First-principles data

* Si(100)-(2×1), with one Cl on each dimer atom, reaction Cl* + AsH3 → AsH2* + HCl, 1.18 nm² cell: rev-vdW-DF2//r2SCAN+rVV10 (remark: r2SCAN+rVV10 missed its lab check on barriers) activation barrier (from the adsorbed state) 1.11 eV, transition-state energy (relative to the separated reactants) 0.97 eV
* clean TiN(100), reaction [C6H3N3]H* + RuO4 → [C6H3N3]ORuO2(OH)* at a full inhibitor layer of benzotriazole (bound by benzotriazole → C6H4N3* + ½ H2; 5.0 per nm²), cell footprint 1.78 nm²: rev-vdW-DF2//r2SCAN+rVV10 (remark: not checked against measurements; from a constrained structure, not a true saddle; the adsorbed precursor is ionized, so this holds only at about one per cell; the true top may be higher) activation barrier (from the adsorbed state) 0.69 eV
* silanol-terminated SiO$_{2}$(101) in the α-cristobalite structure, α$_{OH}$ = 4.9 OH/nm² (single silanols only), reaction O-SiMe2(NMe2)* + N2O → O-SiMe(NMe2)(OMe)* + N2 (oxidant's insertion; following O-H* + SiMe2(NMe2)2 → O-SiMe2(NMe2)* + HNMe2; the grafted Si is bonded to one O of the surface), cell cross-section 1.63 nm² parallel to the surface: ωB97M-V//r2SCAN+rVV10 (remark: not checked against measurements) activation barrier (from the adsorbed state) 2.78 eV, transition-state energy (relative to the separated reactants) 2.50 eV, reverse barrier (from the adsorbed products) 6.19 eV, overall barrier (largest rise from any state to a later one, desorption included) 2.78 eV
* F-terminated amorphous Al$_{2}$O$_{3}$ (7.2 F nm⁻²), reaction MoF6 → MoF5* + F*, cell footprint 1.11 nm²: optB88-vdW//r2SCAN+rVV10 (remark: r2SCAN+rVV10 missed its lab check on barriers; a lower, reacted state exists; includes a rearrangement of the surface; one patch of a glass that a learned potential made; the slab has a lower form) activation barrier (from the adsorbed state) 0.03 eV
* Si$_{0.5}$Ge$_{0.5}$(100)-2×1 capped with one H per dimer atom, etch step (*Si)2(*SiH)GeF + HF(g) + H2O(g) → (*Si)2GeF2 + *SiH2 + H2O(g) (HF breaking the Ge-Si dimer bond, with H2O as the proton's relay), initial bond lengths at one Ge site: Ge–F 1.76 Å, Ge–Si 2.40, 2.41, 2.45 Å, cell area 1.22 nm²: r2SCAN+rVV10 (remark: this method missed its lab check on barriers; one random arrangement of the alloy) activation barrier (from the adsorbed state) 1.51 eV, transition-state energy (relative to the separated reactants) 0.52 eV, reverse barrier (from the adsorbed products) 1.61 eV
* otherwise clean Ge(001)-2×1 with an in-plane strain of +1.5%, reaction H* + H* → H2(g) (recombinative desorption) at neighbouring atoms of two dimers in one row (Ge-H and Ge-H), cell cross-section 2.64 nm² parallel to the surface: r2SCAN+rVV10 (remark: this method missed its lab check on barriers) activation barrier 1.58 eV, reverse barrier (from the adsorbed products) 0.60 eV
* AlN(0001) with 3/4 ML NH$_{2}$ and 1/4 ML NH$_{3}$ on the top-layer Al atoms, reaction N-H* + RuCp2 → N-Ru(C5H5)* + CpH (RuCp2 = bis(cyclopentadienyl)ruthenium), cell footprint 1.00 nm²: optB88-vdW//r2SCAN+rVV10 (remark: r2SCAN+rVV10 missed its lab check on barriers; the polar slab has an unscreened field) activation barrier (from the adsorbed state) 3.47 eV, transition-state energy (relative to the separated reactants) 2.82 eV
* amorphous Si3N4 with 4.3 NH2 and 4.3 NH per nm², reaction N-[C2H6ClSi]* + MoCl5 → N-MoCl4* + [C2H6ClSi]Cl at a full inhibitor layer of dichlorodimethylsilane (bound by SiMe2Cl2 + H* → SiC2H6Cl* + HCl; 2.6 per nm²), 1.16 nm² cell: HSE06-D3(BJ)//r2SCAN+rVV10 (remark: not checked against measurements; from a constrained structure, not a true saddle; its edge-sharing tetrahedra may be unusually reactive; its electronic state is in doubt; one patch of a glass that a learned potential made; the slab has a lower form) activation barrier (from the adsorbed state) 3.46 eV
* Pt(111) with 0.9 F per nm² on its terrace, etch step *PtF3 + *F → PtF4(g) (the Pt is an adatom, and takes F from the terrace), 1.07 nm² cell: RPBE//r2SCAN+rVV10 (remark: not checked against measurements; its electronic state is in doubt) activation barrier 0.70 eV, reverse barrier (from the adsorbed products) 0.70 eV
* bare 4H-SiC(11-20), etch step CH3F(g) → CH3 (on 1 Si) + F (on 1 Si) (CH3F breaking its C-F bond), simulation cell with a 1.07 nm² cross-section parallel to the surface: RPBE//r2SCAN+rVV10 (remark: not checked against measurements; a lower path may exist; a spin crossing wasn't calculated) activation barrier (from the adsorbed state) 0.56 eV, transition-state energy (relative to the separated reactants) 0.45 eV
* Cu$_{2}$O(100) surface bearing 5.6 bridging OH groups per nm², representing the native oxide of copper, reaction OH* + EtOH → OEt* + H2O (EtOH = ethanol), cell footprint 1.43 nm²: r2SCAN+rVV10 (remark: this method missed its lab check on barriers; a lower path may exist) activation barrier (from the adsorbed state) 0.72 eV, transition-state energy (relative to the separated reactants) -0.05 eV
* OH-covered bixbyite In$_{2}$O$_{3}$(111), bridging OH site density 3.4 per nm², reaction O-H* + Sn(iPr)(NMe2)3 → O-Sn(iPr)(NMe2)2* + HNMe2 (first ligand exchange), cell cross-section 1.78 nm² parallel to the surface: rev-vdW-DF2//r2SCAN+rVV10 (remark: r2SCAN+rVV10 missed its lab check on barriers) activation barrier (from the adsorbed state) 0.01 eV, transition-state energy (relative to the separated reactants) -1.39 eV, reverse barrier (from the adsorbed products) 0.04 eV, overall barrier (largest rise from any state to a later one, desorption included) 0.71 eV
* clean (110) facet of Cu, reaction aniline → C6H6N* + H* (by C-H scission), cell footprint 1.08 nm²: RPBE//r2SCAN+rVV10 (remark: r2SCAN+rVV10 missed its lab check on barriers) activation barrier (from the adsorbed state) 1.13 eV, transition-state energy (relative to the separated reactants) 1.51 eV
* a-HfSiO$_{4}$, reaction Hf-O + H2O → Hf-OH + H-O of one molecule with one Hf-O bond, representative scissile bond of 2.07 Å, attacked Hf center 6-fold coordinated by O, departing O 3-fold by Hf, angled 98° and 138° from that bond: r2SCAN+rVV10 (remark: barely checked against measurements; a learned potential made the glass; other bonds change too; probably about 0.2 eV too low, to judge by coupled cluster on molecules; the search is unsure in glasses with a metal; includes the molecule's move from another atom, where it may react more easily; the attacked bond doesn't fully break) activation barrier (from the molecule's lowest state beside the bond) 1.42 eV
* unpassivated Ru(0001) surface, reaction SiH3(NiPr2) → SiH3* + NiPr2* (dissociative adsorption), cell cross-section 1.01 nm² parallel to the surface: r2SCAN+rVV10 (remark: this method missed its lab check on barriers; a barrierless path may exist; a higher saddle may lie on the way; a lower path may exist; other bonds change too) activation barrier (from the start of the path) 1.02 eV, transition-state energy (relative to the separated reactants) -2.82 eV, reverse barrier 0.35 eV
* W(110) with 3.5×10¹⁴ Cl/cm² on its terrace, etch step *WCl4 + *Cl → WCl5(g) (the W is an adatom, and takes Cl from the terrace), simulation cell with a 1.13 nm² cross-section parallel to the surface: rev-vdW-DF2//r2SCAN+rVV10 (remark: not checked against measurements) activation barrier (from the start of the path) 0.96 eV, reverse barrier (from an intermediate) 0.36 eV